First-principles data

[r2SCAN meta-GGA] AsCa2PPb2 (P4mm): calculated band gap E_g = 0.00 eV
[DFT-LDA] Sc2Se3, isolated sheet, two layers, parallel, Se over Sc: calculated band gap E_g = 1.25 eV